[DFT (r2SCAN)] Sn2IrY2 (space group #12): elastic constant (C46) = 4.4 GPa
[DFT (r2SCAN)] Sc2WRuC3 (space group Cm): elastic constant (C44) = 115 GPa, elastic constant (C55) = 91.1 GPa, elastic constant (C66) = 119 GPa, elastic constant (C15) = 35.1 GPa, elastic constant (C25) = 9.5 GPa, elastic constant (C35) = 66.9 GPa
[DFT (r2SCAN)] CuZr2Sb3 (space group #115): elastic constant (C11) = 155 GPa, elastic constant (C12) = 70.2 GPa, elastic constant (C13) = 65.6 GPa, elastic constant (C33) = 166 GPa, elastic constant (C44) = 36.0 GPa, elastic constant (C66) = 88.9 GPa
[r2SCAN+rVV10] Ca2Sn2Bi (space group P4/mbm): elastic constant (C11) = 68.3 GPa, elastic constant (C12) = 59.7 GPa, elastic constant (C13) = 19.4 GPa, elastic constant (C33) = 78.8 GPa, elastic constant (C44) = 20.7 GPa, elastic constant (C66) = 24.9 GPa
[DFT (r2SCAN)] Y4GeAs3 (space group #221): elastic constant (C11) = 180 GPa, elastic constant (C12) = 28.1 GPa, elastic constant (C44) = 34.2 GPa
[DFT (r2SCAN)] Pt3NiGe4 (space group #6): elastic constant (C44) = 68.1 GPa, elastic constant (C55) = 92.7 GPa, elastic constant (C66) = 70.1 GPa, elastic constant (C15) = 0.5 GPa, elastic constant (C25) = -5.6 GPa, elastic constant (C35) = -1.0 GPa
[DFT (r2SCAN)] CaY2Ga9 (space group P4/mmm): elastic constant (C11) = 113 GPa, elastic constant (C12) = 39.6 GPa, elastic constant (C13) = 38.2 GPa, elastic constant (C33) = 114 GPa, elastic constant (C44) = 41.6 GPa, elastic constant (C66) = 42.2 GPa
[DFT (r2SCAN)] Sr4NaSb3O12 (space group #14): elastic constant (C46) = 2.2 GPa